Computed values

CoSi2 (cobalt disilicide) in Fm-3m, one O atom captured by the Co monovacancy / RPBE on rescaled r2SCAN geometries (remark: not checked against measurements) / common logarithm of the vacancy content per matrix atom that puts half of the O in O–vacancy complexes at 100 °C -15.7 / common logarithm of the vacancy content per matrix atom that puts half of the O in O–vacancy complexes at 400 °C -8.7 / common logarithm of the vacancy content per matrix atom that puts half of the O in O–vacancy complexes at 800 °C -5.4
NiSi2 (nickel disilicide) in Fm-3m, one O atom captured by the Ni monovacancy / r2SCAN+rVV10 on rescaled r2SCAN geometries (remark: not checked against measurements) / common logarithm of the vacancy content per matrix atom that puts half of the O in O–vacancy complexes at 100 °C -15.6 / common logarithm of the vacancy content per matrix atom that puts half of the O in O–vacancy complexes at 400 °C -8.9 / common logarithm of the vacancy content per matrix atom that puts half of the O in O–vacancy complexes at 800 °C -5.8